Calculated properties

- BP (space group P-6m2), (0001) biaxial strain, ε = +2%: DFT (r2SCAN) electron effective mass 0.35 electron masses; vs observed: unstrained BP (zincblende, F-43m): electron mass = 0.67 m_e (300 K)
- YCrO3 (space group Pnma): DFT (r2SCAN) (remark: not the ground state; doubtful) electron effective mass 1.58 electron masses
- HfIn2MgO6 (space group P-6m2): DFT (PBE) electron effective mass 0.71 electron masses
- Ba2F12TaY (space group C222), +2% [010] uniaxial strain: DFT (PBEsol) (remark: doubtful: the differences between the cells may be largely numerical noise or rounding) electron effective mass 7.00 electron masses
- HgPbTe2 (space group R3m): PBE+D3(BJ) (remark: doubtful: the gap is so narrow that the bands may be inverted) electron effective mass 0.25 electron masses
- ordered Mg0.5Zn0.5Se (space group P3m1): DFT (LDA) electron effective mass 0.12 electron masses
- AuBr (space group P42/ncm), (001) biaxial strain, ε = +2.4%: r2SCAN+D3(BJ) electron effective mass 0.89 electron masses
- BiO14Sb3Zr4 (space group R-3m): DFT (PBE) electron effective mass 0.56 electron masses